First-principles data

interstitial molecular O₂ in amorphous indium gallium oxide (In:Ga = 1:5) / DD-PBE0 (remark: a learned potential made the glass; not checked against measurements, and a related check on crystals missed) / site-to-site standard deviation of the effective correlation energy U at void-adjacent sites 0.37 eV